{"compound": "Ru on the Al site at the Σ3 (111)[1-10] symmetric tilt grain boundary of CsCl-type RuAl", "system": "GB solute coverage = 6.49 atoms nm⁻²", "method": "PBEsol + Landauer transport", "remark": "the same calculation in r2SCAN missed its lab check on pure metals' clean boundaries; may not be converged", "ΔRA relative to the clean boundary [fΩ m²]": -0.25, "ASR (area-specific resistance) [fΩ m²]": 1.25, "mean electron reflection probability [%]": 63.4, "Landauer conductance per unit area [×10¹⁵ S/m²]": 0.5080}